Simulation summary

compound & space group & theory & result \\
\hline
Ba2NiPt & R3m & r2SCAN+rVV10 & elastic constant C$_{11}$ 67.3 GPa; elastic constant C$_{12}$ 29.9 GPa; elastic constant C$_{13}$ 7.0 GPa; elastic constant C$_{33}$ 28.6 GPa; elastic constant C$_{44}$ 0.8 GPa; elastic constant C$_{14}$ 0.7 GPa \\
FeYPoO$_6$ & P$\bar{3}$1c, no. 163 & r2SCAN+U & Fe–O nearest-neighbor distance 2.03 Å; Po–O nearest-neighbor distance 2.04 Å; Y–O nearest-neighbor distance 2.31 Å \\
titanium vanadium molybdenum oxide (TiV$_2$MoO$_6$) & R3, no. 146 & r2SCAN+U & energy separation to the next valence band of the same spin 0.00 eV \\
C$_{10}$H$_6$CuN$_4$O$_4$ & P2$_1$/c, no. 14 & r2SCAN+rVV10 & effective electron mass at 12° to the a* axis 49 m_e \\
sodium silver hafnium selenide (Na$_2$Ag$_2$HfSe$_4$) & C2/m, no. 12 & r2SCAN + SOC & SOC-induced valence-band spin splitting 0.00 meV; valence-band spin-splitting constant 0.00 eV Å; spin-orbit-induced spin splitting in the conduction band 0.00 meV; conduction band spin splitting parameter α$_c$ 0.00 eV Å \\
copper cobalt gallium oxide (Cu$_2$CoGaO$_4$) & P$\bar{3}$m1, no. 164 & r2SCAN+U & average QTAIM charge of Cu 0.60 e; average QTAIM charge of Co 1.50 e; average QTAIM charge of Ga 2.00 e; average QTAIM charge of O -1.17 e \\
Bi$_3$O$_4$Br & Pnna, no. 52 & r2SCAN shifted to the HSE06 gap & long-wavelength refractive index 2.25; optical permittivity ε$_{opt}$ 5.08; refractive index at 589 nm 2.35; birefringence in the long-wavelength limit 0.033; optical anisotropy Δn (589 nm) 0.034; Abbe number 18 \\
cadmium manganese chloride (CdMn$_2$Cl$_6$) & P$\bar{3}$1m, no. 162 & r2SCAN+U+rVV10 & energy separation to the next valence band of the same spin 0.00 eV \\